First-principles data

formula, symmetry, case, method, remark, result
4H-SiC, -, "Mo-for-Si substitution, 4H phase, silicon k position, net charge +2 on the defect", PBEsol, "from a small supercell, whose images affect the defect strongly", on-site force constant of Mo (softest direction) 27.9 eV/Å²; on-site force constant of Mo (intermediate direction) 34.3 eV/Å²; on-site force constant of Mo (stiffest direction) 34.3 eV/Å²
Si, -, "interstitial Mo, electrically neutral", r2SCAN, -, on-site force constant of Mo (in any direction) 15.9 eV/Å²
cubic diamond (C), -, "interstitial Mo, electrically neutral", r2SCAN, -, on-site force constant of Mo (softest direction) 60.3 eV/Å²; on-site force constant of Mo (intermediate direction) 69.1 eV/Å²; on-site force constant of Mo (stiffest direction) 79.1 eV/Å²
wurtzite AlN, P63mc, "interstitial Mo, neutral", HSE06, "from a small supercell, whose images affect the defect strongly", on-site force constant of Mo (softest direction) 29.4 eV/Å²; on-site force constant of Mo (intermediate direction) 51.8 eV/Å²; on-site force constant of Mo (stiffest direction) 51.8 eV/Å²